Calculated properties

Calculations on copper zinc tin selenide in I-42m with revPBE (remark: the same as without the splitting, since it is a metal in revPBE) yield a frequency of the highest optical mode at Γ with LO–TO splitting of 208 cm^-1. In experiments on CsI (Pm-3m), the zone-centre LO phonon is 85 cm⁻¹ (CsCl type, infrared reflectivity oscillator fit). With revPBE+D3, we obtain for CsCl-type CsI in Pm-3m a frequency of the highest optical mode at Γ with LO–TO splitting of 84.9 cm^-1 and an ωLO(q → 0) of 84.9 cm^-1. Calculations on zincochromite (zinc chromite) with DFT-HSE06 yield a frequency of the highest optical mode at Γ with LO–TO splitting of 721 cm^-1. Calculations on spinel cadmium dichromium tetraoxide in Fd-3m with r2SCAN+D4 (remark: with HSE06's ε∞) yield a frequency of the highest optical mode at Γ with LO–TO splitting of 697 cm^-1. Calculations on xenotime yttrium(III) phosphate with RPBE yield a frequency of the highest optical mode at Γ with LO–TO splitting of 1115 cm^-1. Experimentally, GaN (F-43m) has a zone-centre LO phonon of 743 cm⁻¹ (3C, zero-pressure value of linear fit, Raman under pressure). Calculations on beta-gallium mononitride with DFT-PBEsol yield a frequency of the highest optical mode at Γ with LO–TO splitting of 712 cm^-1 and an ωLO(q → 0) of 712 cm^-1. With r2SCAN+D4, we obtain for spinel ZnGa2O4 in Fd-3m a frequency of the highest optical mode at Γ with LO–TO splitting of 717 cm^-1. Calculations on cubic silicon diphosphate in Pa-3 with DFT-r2SCAN yield a frequency of the highest optical mode at Γ with LO–TO splitting of 1361 cm^-1. Calculations on perovskite potassium trifluorocobaltate(II) in Pm-3m with r2SCAN+rVV10 (remark: with PBEsol+U's ε∞) yield a frequency of the highest optical mode at Γ with LO–TO splitting of 533 cm^-1. Experiment gives NaBr (Fm-3m) a zone-centre LO phonon of 209 cm⁻¹ (infrared reflectivity oscillator fit). With r2SCAN+rVV10, we obtain for rock-salt NaBr in Fm-3m a frequency of the highest optical mode at Γ with LO–TO splitting of 213 cm^-1 and an ωLO(q → 0) of 213 cm^-1. With DFT-PBEsol, we obtain for orthorhombic Sb2Se3 in Pnma a frequency of the highest optical mode at Γ with LO–TO splitting of 216 cm^-1. With HSEsol, we obtain for Ta4AlC3 (tantalum aluminum carbide) in P63/mmc (remark: the same as without the splitting, since it is a metal in HSEsol) a frequency of the highest optical mode at Γ with LO–TO splitting of 746 cm^-1. Calculations on Li3NiCoMnO6 in C2 with BLYP yield a frequency of the highest optical mode at Γ with LO–TO splitting of 592 cm^-1. In the lab, TmTe (Fm-3m) shows a zone-centre LO phonon of 146 cm⁻¹ (IR reflectivity). Calculations on rocksalt thulium(II) telluride in Fm-3m (4f states included as valence states) with PBE+U yield a frequency of the highest optical mode at Γ with LO–TO splitting of 135 cm^-1 and an ωLO(q → 0) of 135 cm^-1. With DFT-r2SCAN, we obtain for KV4O10 in Cmcm (remark: the same as without the splitting, since it is a metal in r²SCAN) a frequency of the highest optical mode at Γ with LO–TO splitting of 1080 cm^-1. Calculations on SbSeI in Pnma with r2SCAN0 yield a frequency of the highest optical mode at Γ with LO–TO splitting of 240 cm^-1. Calculations on tetragonal barium molybdate(VI) with revPBE yield a frequency of the highest optical mode at Γ with LO–TO splitting of 870 cm^-1. Calculations on spinel cobaltosic oxide with PBEsol+U, on the crystal relaxed again in that, with a U of 3.32 eV on Co yield a frequency of the highest optical mode at Γ with LO–TO splitting of 699 cm^-1. Measurements on RbF (Fm-3m) find a zone-centre LO phonon of 286 cm⁻¹ (infrared reflectivity oscillator fit). Calculations on rock-salt RbF in Fm-3m with DFT-PBE yield a frequency of the highest optical mode at Γ with LO–TO splitting of 252 cm^-1 and an ωLO(q → 0) of 252 cm^-1. With PBE0, we obtain for brucite MDH a frequency of the highest optical mode at Γ with LO–TO splitting of 3920 cm^-1. Calculations on gurimite (barium orthovanadate) with PBE0 yield a frequency of the highest optical mode at Γ with LO–TO splitting of 962 cm^-1. When CuI (F-43m) is measured, the zone-centre LO phonon is 151 cm⁻¹ (zincblende, 40 K). Calculations on gamma-CuI in F-43m with revPBE yield a frequency of the highest optical mode at Γ with LO–TO splitting of 128 cm^-1 and an ωLO(q → 0) of 128 cm^-1. When MgS (Fm-3m) is measured, the zone-centre LO phonon is 430 cm⁻¹ (NaCl type). With r2SCANh, we obtain for rocksalt magnesium monosulfide a frequency of the highest optical mode at Γ with LO–TO splitting of 411 cm^-1 and an ωLO(q → 0) of 411 cm^-1. In the lab, AlN (F-43m) shows a zone-centre LO phonon of 902 cm⁻¹ (zincblende). With DFT-r2SCAN, we obtain for AlN in F-43m a frequency of the highest optical mode at Γ with LO–TO splitting of 909 cm^-1 and an ωLO(q → 0) of 909 cm^-1.